compound, space group, case, theory, remark, Seebeck coefficient α for a doping density of 1e+18/cm³ at 600 K [μV/K], Seebeck coefficient α for a doping density of 1e+19/cm³ at 600 K [μV/K], Seebeck coefficient α for a doping density of 1e+20/cm³ at 600 K [μV/K], Seebeck coefficient α for a doping density of 1e+21/cm³ at 600 K [μV/K]
Li₂Mo₂O₁₀U, P1̄, n-type conduction, r2SCAN + spin-orbit coupling, "The electrons are so heavy that they may hop rather than move in bands, which the calculation assumes", -794, -595, -396, -194
HoAl3(BO3)4, R32, holes, r2SCAN + spin-orbit coupling, "The holes are so heavy that they may hop rather than move in bands, which the calculation assumes", 900, 703, 505, 311
AgPRb₂S₄, P1̄, n-type conduction, HSE06 + spin-orbit coupling, -, -645, -447, -256, -91
BLiSi₂, P4₂/nmc, n-type conduction, r2SCAN + spin-orbit coupling, -, -724, -526, -331, -150